DFT results

orthorhombic zinc silicon nitride (Pna2₁), +1% equibiaxial strain in (001), other strain components zero by r²SCAN => E_strain 3.320 meV atom⁻¹, avg. in-plane stress (+ = tension) 5.061 GPa
ordered Cs₀.₅Rb₀.₅Br (R3̄m), under 3 GPa pressure by PBEsol => static relative permittivity 4.6